First-principles data

| crystal | space group | case | functional | remark | result |
|---|---|---|---|---|---|
| the reaction HfCp2NCl* → HfCp2N* + Cl* on Hf/N-terminated HfN(100) | - | - | harmonic transition-state theory on RPBE//rev-vdW-DF2 | - | log10 of the forward rate coefficient in s⁻¹ at 200 °C 0.1; log10 of the forward rate coefficient in s⁻¹ at 300 °C 2.3; log10 of the forward rate coefficient in s⁻¹ at 400 °C 3.9 |
| (111) face of bare gold | - | ordered monolayer of the carboxylic acid C12H25NO2 (R-COOH → RCOO* + ½ H2, R = 11-aminoundecyl), molecular coverage 4.58 nm⁻², 1 per periodic cell | rev-vdW-DF2 | this kind of calculation missed its lab check; such tilts were far too large; without the herringbone reconstruction | cant angle of the chains from the surface normal 38 degrees |
| 4H-SiC | P63mc | Be on Si's site next to Sc on Si's site, 4H polytype, charge -2, spin 1/2, on the hexagonal site of Si and the quasi-cubic site of Si, about Cs symmetry, nucleus: Si with 4 C at 1.86 to 1.89 Å, 4.5 Å from the atom with the most spin, mean of 2 alike | DD-PBE0 on HSE06 geometries | the isotropic part lacks core polarization | isotropic hyperfine constant a(²⁹Si) -8.11 MHz; anisotropic ²⁹Si hyperfine constant b (A∥ = a + 2b) -1.75 MHz |
| a-Y2O3 | - | reaction Y-O + HCl → Y-Cl + H-O of one molecule with one Y-O bond, at one representative 2.23 Å Y–O bond, attacked Y coordinated by 6 O, leaving O by 4 Y at 104°, 110° and 115° to that bond | PBE0-D3(BJ) on r²SCAN+rVV10 geometries | a learned potential made the glass; the molecule falls apart with no barrier; the attacked bond doesn't fully break | calculated Γ-point band gap of the product supercell 6.20 eV |
| HF-adsorbed fluorinated m-HfO2(-111) (rearranged, with surface F, 6.1 HF/nm²) | - | removal of one surface atom as HfF4(g), 1.31 nm² supercell | rev-vdW-DF2//r²SCAN+rVV10 | not checked against measurements; a rebuilt layer, which a real surface needn't reach; an upper bound | E_removal (easiest site found, any ligands from the surface) 2.04 eV |
| Nb4N3 | I4/mmm | Si-for-N substitution, lowest-energy inequivalent site | DFT (r2SCAN) | - | Bader charge on Si -1.16 e; local magnetic moment on Si 0 μB; relaxation volume ΔV_rel 12.5 Å³; shortest Si-Nb interatomic distance 2.38 Å |
| gaseous SiMe3(Me-amd) | - | name: (N,N'-dimethylacetamidinato)trimethylsilane | binary-encounter-Bethe (BEB) theory on G0W0 levels//ωB97X-D3(BJ) | not checked against measurements | total electron-impact ionization cross section at 10 eV 0.449 Å²; total electron-impact ionization cross section at 12 eV 1.45 Å²; total electron-impact ionization cross section at 15 eV 4.24 Å²; total electron-impact ionization cross section at 20 eV 11.0 Å²; total electron-impact ionization cross section at 30 eV 20.5 Å²; total electron-impact ionization cross section at 50 eV 28.0 Å² |
| β-Si3N4(0001) with 6.0 OH and 6.0 NH per nm² | - | band of the Si-O stretch of OH bonded to Si (2 modes per cell) at the reacting site before the step O-H* + SiMe3(NMe2) → O-SiMe3* + HNMe2, 1.5 nm² cell | rev-vdW-DF2 | - | average length of the stretching bonds 1.645 Å |